Computed values

SrBiMn₂ScO₃ (I4mm) / DFT-r2SCAN / calculated band gap 1.4 eV
Sn₂Ge₂Sb₅ (P6/mmm) / r²SCAN+rVV10 / volume 26 Å³/atom
MgCo (P4/nmm) / DFT-r2SCAN / formation energy 0.1 eV/atom
PtAu₂CrO₆ (Imma) / r²SCAN+U / volume 12 Å³/atom
cubic potassium hexafluorosilicate / DFT-r2SCAN / bulk modulus 25 GPa
KSbO₂ (C2/c) / r²SCAN+rVV10 / density 4.42 g/cm³ / energy above competing phases -34 meV/atom / cohesive energy 4.05 eV/atom
La₃YO₆ (C2/m) / DFT-r2SCAN / formation energy -3.7 eV/atom
Ge₂MoS₇ (Pc) / r²SCAN+rVV10 / volume 23 Å³/atom
MoNi₃As₃ (Pmmn) / r²SCAN+rVV10 / formation energy -0.2 eV/atom
Nb₄Mn₆NiBe (P-3m1), (0001) surface plane, no spin / DFT-PBEsol / surface energy 3.3 J/m2
inverse perovskite Ba₃SiO, (100) surface plane / DFT-r2SCAN / ionization potential 1.7 eV
Mg₂NbN₃ (Cmc2₁) / DFT-r2SCAN / density 3.86 g/cm³ / energy above competing phases 44 meV/atom / cohesive energy 5.23 eV/atom
MnGaAlTe₄ (P-1) / DFT-HSE06 / calculated least direct gap 1.06 eV
Ti₂MnGa₅ (P4/mmm) / DFT-PBEsol / calculated band gap 0.0 eV
Sr₃Cu₂O₄ (Cmcm) / PET-OMat, harmonic, on a structure that the potential relaxed and DFT didn't / lowest optical phonon at Γ (negative if imaginary) by a learned potential 22 cm⁻¹ / highest phonon at Γ without the LO shift by a learned potential 625 cm⁻¹ / lowest phonon among the waves that double the cell (negative if imaginary) by a learned potential 12 cm⁻¹ / most imaginary phonon (negative, or 0 if there is none) by a learned potential 0 cm⁻¹ / top of the phonon spectrum by a learned potential 625 cm⁻¹ / mean phonon frequency by a learned potential 222 cm⁻¹
Zn₂OS (P4₁2₁2) / r²SCAN+rVV10 / volume 16 Å³/atom